DFT results

DFT (r2SCAN) gives ThCdNAs (R-3m) (-0.75% uniaxial strain along [11-20]) a lowest Γ-point phonon frequency excluding acoustic modes (imaginary reported as negative) of 61.41 cm-1. PET-OMat-S (machine-learned potential) predicts that GdCu2In (Fm-3m) has a lowest Γ-point phonon frequency excluding acoustic modes (imaginary reported as negative) of 99.34 cm-1. MACE-MPA-0 (machine-learned potential) predicts that Co2Pt8ZnCd (I4/mmm) (at 15 GPa) has a lowest Γ-point phonon frequency excluding acoustic modes (imaginary reported as negative) of 65.75 cm-1. DFT (r2SCAN) gives Mo2CuAl (P4/mmm) a lowest Γ-point phonon frequency excluding acoustic modes (imaginary reported as negative) of 141.8 cm-1. DFT (r2SCAN) gives alpha′-Ag3In (Pm-3m) a lowest Γ-point phonon frequency excluding acoustic modes (imaginary reported as negative) of 89.33 cm-1. DFT (PBEsol) predicts that In$_{5}$GaP$_{5}$As (P3m1) ((11$\bar{2}$0)-plane biaxial strain: -1%) has a lowest Γ-point phonon frequency excluding acoustic modes (imaginary reported as negative) of 31.21 cm-1. DFT (PBEsol) gives Zr$_{2}$GaN (R$\bar{3}$m) a lowest Γ-point phonon frequency excluding acoustic modes (imaginary reported as negative) of 122.5 cm-1. DFT (PBEsol) gives Mg$_{3}$ZnO$_{4}$ (P4/nmm) a lowest Γ-point phonon frequency excluding acoustic modes (imaginary reported as negative) of 91.14 cm-1, an orientation-averaged phonon thermal conductivity at room temperature of 17.91 W m⁻¹ K⁻¹, an in-plane (⊥ c) lattice thermal conductivity at room temperature of 19.80 W m⁻¹ K⁻¹, a c-axis κ$_{lat}$ at room temperature of 14.15 W m⁻¹ K⁻¹ and a direction-averaged lattice contribution to the thermal conductivity at room temperature with every element isotopically pure of 18.54 W m⁻¹ K⁻¹. DFT (PBEsol) predicts that Al4P3As (R3m) (-1.5% biaxial strain in the (0001) plane) has a lowest Γ-point phonon frequency excluding acoustic modes (imaginary reported as negative) of 65.48 cm-1, an orientation-averaged phonon thermal conductivity at room temperature of 41.77 W m⁻¹ K⁻¹, an in-plane (⊥ c) lattice thermal conductivity at room temperature of 48.68 W m⁻¹ K⁻¹ and a direction-averaged lattice contribution to the thermal conductivity at room temperature with every element isotopically pure of 41.77 W m⁻¹ K⁻¹. DFT (PBEsol) predicts that InTe (Fm-3m) (+1.2% biaxial strain in the (111) plane) has a lowest Γ-point phonon frequency excluding acoustic modes (imaginary reported as negative) of 86.27 cm-1. DFT (PBEsol) gives Ra$_{2}$ZnF$_{6}$ (P$\bar{3}$m1) (constrained to the Ba$_{2}$ZnF$_{6}$ lattice) a lowest Γ-point phonon frequency excluding acoustic modes (imaginary reported as negative) of 88.67 cm-1, an ε$_{∞}$ (isotropic average) of 2.891, an isotropically averaged refractive index n(λ → ∞) of 1.700 and a birefringence n$_{∥}$ − n$_{⊥}$ relative to the optic axis of -0.008. optB88-vdW gives CaAuAs (P$\bar{6}$m2) a lowest Γ-point phonon frequency excluding acoustic modes (imaginary reported as negative) of -34.34 cm-1. r2SCAN+D3(BJ)-ATM gives CaMg$_{2}$CdO$_{4}$ (Cmmm) ((001)-plane biaxial strain: +1.5%) a lowest Γ-point phonon frequency excluding acoustic modes (imaginary reported as negative) of 23.40 cm-1, an ε$_{∞}$ (isotropic average) of 3.711 and an isotropically averaged refractive index n(λ → ∞) of 1.927. PET-MAD-S 1.6 (machine-learned potential) predicts that HfVGa (Imma) has a lowest Γ-point phonon frequency excluding acoustic modes (imaginary reported as negative) of 67.53 cm-1. CHGNet 0.3.0 (machine-learned potential) predicts that YLuV$_{2}$O$_{8}$ (I$\bar{4}$m2) has a lowest Γ-point phonon frequency excluding acoustic modes (imaginary reported as negative) of 90.73 cm-1. r2SCAN+D3(BJ) gives BeHF (I2$_{1}$2$_{1}$2$_{1}$) ((100)-plane biaxial strain: -3%) a lowest Γ-point phonon frequency excluding acoustic modes (imaginary reported as negative) of 144.2 cm-1, an ε$_{∞}$ (isotropic average) of 2.174 and an isotropically averaged refractive index n(λ → ∞) of 1.475. DFT (PBEsol) predicts that Ca$_{2}$PdCuP$_{2}$ (P$\bar{6}$m2) has a lowest Γ-point phonon frequency excluding acoustic modes (imaginary reported as negative) of 86.47 cm-1. HSEsol predicts that MgPd$_{2}$Ag$_{3}$ (P6/mmm) has a lowest Γ-point phonon frequency excluding acoustic modes (imaginary reported as negative) of -64.94 cm-1. DFT (PBEsol) predicts that ZnAlAsS (R3m) ((10$\bar{1}$0)-plane biaxial strain: +3%) has a lowest Γ-point phonon frequency excluding acoustic modes (imaginary reported as negative) of 71.82 cm-1. r2SCAN+D3(BJ) predicts that YBiO$_{2}$I$_{2}$ (P4mm) ((001)-plane biaxial strain: +2%) has a lowest Γ-point phonon frequency excluding acoustic modes (imaginary reported as negative) of 34.94 cm-1. hybrid DFT (HSE06) gives BaNi$_{3}$Li$_{2}$ (P6/mmm) a lowest Γ-point phonon frequency excluding acoustic modes (imaginary reported as negative) of 29.85 cm-1. DFT (r2SCAN) predicts that RbY2InS4 (P-6m2) has a lowest Γ-point phonon frequency excluding acoustic modes (imaginary reported as negative) of 35.74 cm-1. DFT (PBEsol) gives RbCl$_{2}$F (P4/mmm) (uniaxially strained by -0.5% along [100]) a lowest Γ-point phonon frequency excluding acoustic modes (imaginary reported as negative) of 47.16 cm-1. DFT (PBEsol) predicts that MgPtPdGa (Pmmm) has a lowest Γ-point phonon frequency excluding acoustic modes (imaginary reported as negative) of 95.17 cm-1, an EPC constant λ of 0.403 and an electronic mean free path ℓ at room temperature of 16.91 nm. PET-MAD-S 1.6 (machine-learned potential) gives Al$_{7}$P$_{2}$As$_{3}$Sb$_{2}$ (R3m) a lowest Γ-point phonon frequency excluding acoustic modes (imaginary reported as negative) of 36.94 cm-1. PET-OMat-S (machine-learned potential) predicts that MgBeZn$_{4}$Te$_{6}$ (P3m1) has a lowest Γ-point phonon frequency excluding acoustic modes (imaginary reported as negative) of 23.33 cm-1, an orientation-averaged phonon thermal conductivity at room temperature of 8.378 W m⁻¹ K⁻¹, an in-plane (⊥ c) lattice thermal conductivity at room temperature of 8.694 W m⁻¹ K⁻¹, a c-axis κ$_{lat}$ at room temperature of 7.745 W m⁻¹ K⁻¹ and a direction-averaged lattice contribution to the thermal conductivity at room temperature with every element isotopically pure of 8.609 W m⁻¹ K⁻¹. PET-OMat-S (machine-learned potential) predicts that AgCu$_{2}$Al$_{4}$ (Cmmm) has a lowest Γ-point phonon frequency excluding acoustic modes (imaginary reported as negative) of 64.97 cm-1. DFT (PBEsol) gives InAl$_{2}$P$_{3}$ (Imm2) a lowest Γ-point phonon frequency excluding acoustic modes (imaginary reported as negative) of 86.57 cm-1, an orientation-averaged phonon thermal conductivity at room temperature of 28.57 W m⁻¹ K⁻¹ and a direction-averaged lattice contribution to the thermal conductivity at room temperature with every element isotopically pure of 28.63 W m⁻¹ K⁻¹. DFT (PBEsol) gives RbN3 (P4/mmm) a lowest Γ-point phonon frequency excluding acoustic modes (imaginary reported as negative) of 97.62 cm-1, an ε$_{∞}$ (isotropic average) of 2.535, an isotropically averaged refractive index n(λ → ∞) of 1.592 and a birefringence n$_{∥}$ − n$_{⊥}$ relative to the optic axis of 0.412. DFT (r2SCAN) gives NiIr$_{3}$ (Pm$\bar{3}$m) a lowest Γ-point phonon frequency excluding acoustic modes (imaginary reported as negative) of 116.1 cm-1. DFT (PBEsol) predicts that BaSrNb$_{2}$O$_{6}$ (Fm$\bar{3}$m) (at 2.5 gigapascals) has a lowest Γ-point phonon frequency excluding acoustic modes (imaginary reported as negative) of 72.38 cm-1. HSE12 predicts that HfRh$_{2}$Pt (P4/mmm) has a lowest Γ-point phonon frequency excluding acoustic modes (imaginary reported as negative) of 127.4 cm-1.